Calculated properties

Q: What does PBEsol + non-self-consistent spin-orbit coupling on rescaled r2SCAN geometries give for an unsupported (110) film with a thickness of 1.76 nm, made of tetragonal Al$_3$Os$_2$ (I4/mmm, No. 139) (number of atomic layers N = 8)?
A: The density of states at the Fermi level is 0.659 states/(eV atom).

Task: estimate the PBEsol + non-self-consistent spin-orbit coupling on rescaled r2SCAN geometries result for an unsupported (100) film with a thickness of 1.67 nm, made of cubic Al$_2$Pt (Fm$\bar{3}$m, No. 225) (11-layer slab, Al-terminated on both sides).
Answer: density of states at the Fermi level 0.356 states/(eV atom)

Task: estimate the r²SCAN result for an unsupported (112) film with a thickness of 0.23 nm, made of tetragonal Al$_3$Hf (I4/mmm, No. 139) (TiAl3-type (D0₂₂) structure, thickness 1 atomic plane) (remark: the relaxation wasn't fully converged; magnetic here, unlike the bulk, perhaps spuriously; functionals differ widely on its moments).
Answer: density of states at the Fermi level 0.814 states/(eV atom)

Q: What does r2SCAN on PBEsol geometries give for randomly distributed I_Ru substitutional defects in hexagonal Ru (P6$_3$/mmc, No. 194) (c = 3.1/100 per lattice site)?
A: The density of states at the Fermi level is 0.79 states/(eV atom).

Q: What does LDA on PBEsol geometries give for randomly placed W atoms on Cu sites in Cu (Fm-3m) (12.0 per 100 lattice sites)?
A: The density of states at the Fermi level is 0.46 states/(eV atom).

Task: estimate the LDA on PBEsol geometries result for randomly distributed Cl_Mo substitutional defects in cubic Mo$_3$Si (Pm$\bar{3}$n, No. 223) (c = 6.2/100 per lattice site, or 8% relative to Mo sites only) (remark: many defects may have changed form on relaxing).
Answer: density of states at the Fermi level 0.52 states/(eV atom)

Task: estimate the PBEsol on rescaled r2SCAN geometries result for a free-standing 0.71 nm thick (0001) film of WC (P-6m2) (5 atomic layers, both faces W-terminated, with 6.8 O atoms/nm² adsorbed in an ordered layer on the top face).
Answer: density of states at the Fermi energy per conductor atom 0.296 states/(eV atom)

Q: What does PBEsol give for random substitution of aluminum by chlorine in CuAl$_2$ (I4/mcm, No. 140) (concentration 9% on the aluminum sublattice, 6.2 per 100 sites overall) (remark: the lattice partly rebuilt itself on relaxing)?
A: The density of states at the Fermi level is 0.31 states/(eV atom).

Task: estimate the RPBE on rescaled r2SCAN geometries result for an unsupported (112) film with a thickness of 0.91 nm, made of tetragonal Al$_3$Ti (I4/mmm, No. 139) (D0_22 structure, 4 atomic layers thick) (remark: functionals differ widely on its moments).
Answer: density of states at the Fermi level 0.546 states/(eV atom)

Q: What does PBEsol on rescaled r2SCAN geometries give for a suspended 0.56 nm diameter [110]-oriented nanowire of cubic OsSi (Pm$\bar{3}$m, No. 221) (8-atom Os$_4$Si$_4$ repeat unit)?
A: The density of states at the Fermi level is 0.911 states/(eV atom).

Q: What does r2SCAN on rescaled PBEsol geometries give for an unsupported (0001) film with a thickness of 2.38 nm, made of hexagonal Co (P6$_3$/mmc, No. 194) (number of atomic layers N = 12)?
A: The density of states at the Fermi level is 0.665 states/(eV atom).

Q: What does PBEsol on rescaled r2SCAN geometries give for an unsupported (001) film with a thickness of 1.78 nm, made of orthorhombic Si$_2$Ti (Cmcm, No. 63) (number of atomic layers N = 10)?
A: The density of states at the Fermi level is 0.217 states/(eV atom).

Q: What does r2SCAN on PBEsol geometries give for randomly placed Mg atoms on Si sites in NiSi (Pnma) (6.2 per 100 lattice sites, or 12% of the Si sites) (remark: a cell changed shape, which a film might not allow)?
A: The density of states at the Fermi level is 0.22 states/(eV atom).

Task: estimate the r²SCAN result for a suspended 0.46 nm diameter [110]-oriented nanowire of cubic Al$_2$Sc (Fd$\bar{3}$m, No. 227) (5-atom Al$_3$Sc$_2$ repeat unit) (remark: magnetic here, unlike the bulk, perhaps spuriously; a lower magnetic state may have been missed).
Answer: broadened density of states at the Fermi level (E$_F$ in the band gap) 0.0041 states/(eV atom)

Q: What does PBEsol give for an unsupported (100) film with a thickness of 0.52 nm, made of cubic Ni (Fm$\bar{3}$m, No. 225) (number of atomic layers N = 3)?
A: The density of states at the Fermi level is 1.67 states/(eV atom).

Q: What does r²SCAN give for a suspended 1.34 nm diameter [0001]-oriented nanowire of hexagonal NTa (P$\bar{6}$m2, No. 187) (38-atom Ta$_{19}$N$_{19}$ repeat unit) (remark: a lower magnetic state may have been missed; magnetic here, unlike the bulk, perhaps spuriously)?
A: The density of states at the Fermi level is 0.202 states/(eV atom).

Q: What does PBEsol + non-self-consistent spin-orbit coupling on rescaled r2SCAN geometries give for an unsupported (11$\bar{2}$0) film with a thickness of 1.13 nm, made of hexagonal MoP (P$\bar{6}$m2, No. 187) (7 atomic planes, ordered array of 5.6 O adatoms per nm² on the upper surface) (remark: functionals differ widely on its moments; run without spin, though it may be magnetic)?
A: The density of states at the Fermi energy per conductor atom is 0.537 states/(eV atom).

Task: estimate the r²SCAN result for a suspended 0.42 nm diameter [111]-oriented nanowire of cubic AlMo$_3$ (Pm$\bar{3}$n, No. 223) (8-atom Al$_2$Mo$_6$ repeat unit) (remark: partly reconstructed from the ideal cut; magnetic here, unlike the bulk, perhaps spuriously; another spin state competes).
Answer: broadened density of states at the Fermi level (E$_F$ in the band gap) 0.0718 states/(eV atom)

Task: estimate the PBEsol on rescaled r2SCAN geometries result for a suspended 2.33 nm diameter [100]-oriented nanowire of cubic AlNi (Pm$\bar{3}$m, No. 221) (104-atom Al$_{52}$Ni$_{52}$ repeat unit).
Answer: density of states at the Fermi level 0.468 states/(eV atom)

Q: What does r²SCAN give for an unsupported (0001) film with a thickness of 1.34 nm, made of hexagonal Re (P6$_3$/mmc, No. 194) (number of atomic layers N = 6)?
A: The density of states at the Fermi level is 0.633 states/(eV atom).

Q: What does r²SCAN give for a suspended 0.6 nm diameter [100]-oriented nanowire of cubic CoSi$_2$ (Fm$\bar{3}$m, No. 225) (12-atom Co$_4$Si$_8$ repeat unit) (remark: partly reconstructed from the ideal cut; magnetic here, unlike the bulk, perhaps spuriously; another spin state competes; another spin state is nearly tied, and may conduct very differently)?
A: The broadened density of states at the Fermi level (E$_F$ in the band gap) is 0.0345 states/(eV atom).

Task: estimate the RPBE on rescaled r2SCAN geometries result for a free-standing 1.75 nm thick (0001) film of TaSi2 (P6222) (8 atomic layers).
Answer: density of states at the Fermi level 0.651 states/(eV atom)

Task: estimate the LDA on PBEsol geometries result for the amorphous phase of Ru$_{48}$Si$_{12}$O$_{40}$ (quenched from the melt) (remark: its elements have begun to separate, so it may depend on the cell's size; not fully relaxed; a learned potential made the glass).
Answer: N(E$_F$) 0.57 states/(eV atom)

Q: What does r2SCAN on PBEsol geometries give for the amorphous phase of Sc$_2$Al (quenched from the melt) (remark: a learned potential made the glass)?
A: The N(E$_F$) is 1.0 states/(eV atom) and the energy above the P63/mmc crystal is 0.171 eV per atom.